vdW-DF-C09 predicts that a neutral Si antisite on the Pd site (Si_Pd) in Hf3Pd4Ge2Si2 [C2/m, no. 12] (pure-element reservoirs, 33-atom supercell) (remark: doubtful: it includes the strain energy of another functional's geometry) has an energy of formation of 2.04 eV.